* ordered Hf₀.₅Zr₀.₅S₀.₂₅Se₁.₇₅ (P3m1), under biaxial strain of +3% in the (0001) plane, other dimensions fixed: HSE06 computed energy gap 1.26 eV
* AgSnAs (C2), at the lattice parameters of AuSnAs: HSE06 computed energy gap 0.00 eV